The (021) facet of CoFeO3 (space group Pnma) was studied in r²SCAN+U, where its γ_surf equals 1.61 J m⁻².
Within Boltzmann equation in PET-MAD, on a structure that the potential relaxed and DFT didn't, CuPS2Sc2 (space group R3m) (temperature: 300) is found to have a MLIP-BTE ⟨κ_lat⟩ at 300 K of 3.85 W/m-K, a lattice thermal conductivity (LTC) along the highest-LTC direction, MLFF-based BTE, 300 K of 4.11 W/m-K, a lowest directional lattice thermal conductivity at 300 K from the Boltzmann transport equation with a machine-learning interatomic potential of 3.34 W/m-K, a lattice thermal conductivity anisotropy ratio κ_max/κ_min at 300 K (BTE, machine-learned potential) of 1.23, an isotopically pure mean κ_L at 300 K (MLIP, BTE) of 3.87 W/m-K and a phonon ⟨Γ/ω⟩ at 300 K (MLIP, BTE) of 2.50 %.